Simulation summary

Crystal; Symmetry; Functional; Result
Sc2In2Al3N7; R3m; DFT-PBEsol; "lowest zone-center optical phonon frequency (negative if imaginary) 73.18 1/cm; mean electronic dielectric constant ε∞ 8.113; κl,avg (300 K) 9.229 W/(m K); κL perpendicular to c at 300 K 10.42 W/(m K); average lattice thermal conductivity of the isotopically pure crystal at 300 K 9.235 W/(m K); mean long-wavelength refractive index 2.848"
Ti3N4; R-3m; BEEF-vdW; lowest zone-center optical phonon frequency (negative if imaginary) -141.3 1/cm